Calculated properties

We ran r²SCAN on Hf2RuB2 (P4/mbm) and found that its 400–700 nm absorption cross section per volume of a sphere in water in the small-particle limit is 11 μm²/μm³ and its 700–1350 nm absorption cross section per volume of a sphere in water in the small-particle limit is 3.1 μm²/μm³.
When Sr4Ce3NpN8 (R-3m) is calculated with r²SCAN, the electron DOS effective mass is 4.6 m_0, the Nc at 300 K is 2.5e+20 per cm³, the gap to the next-higher conduction band in the same spin channel is 0.00 eV, the spin splitting between the conduction band edges is 0.06 eV, the hole effective mass is 9.3 m_0 and the hole density-of-states effective mass is 7.9 m_0.